Calculated properties

AgNb2Se4 (Pmc21); r²SCAN+rVV10; formation energy -0.83 eV/atom